ωB97X-D3(BJ) run on saddle point for the gas-phase WO2(NH2)Cl + NH3 → WO2(NH2)2 + HCl protonolysis reaction, singlet reaction channel finished: breaking W–Cl bond length = 3.12 Å, Mayer bond order (MBO) of the W–Cl bond being broken = 0.23, breaking H–N bond length = 1.44 Å, Mayer bond order (MBO) of the H–N bond being broken = 0.28, interatomic distance R(W-N) of the incipient bond = 2.05 Å, MBO of the forming W–N bond = 0.83
ωB97X-D3(BJ) run on reactant complex of the gas-phase ligand exchange WO2Cl2 + Al(N(CH3)2)3 → WO2(N(CH3)2)Cl + Al(N(CH3)2)2Cl, spin-zero state finished: length of the W–Cl bond that is cleaved in the reaction = 2.32 Å, W–Cl Mayer BO (bond cleaved in the reaction) = 1.04, length of the Al–N bond that is cleaved in the reaction = 2.00 Å, Al–N Mayer BO (bond cleaved in the reaction) = 0.54, d(W–N) for the bond formed by the reaction = 2.14 Å, Mayer bond order of the W–N bond formed in the reaction = 0.70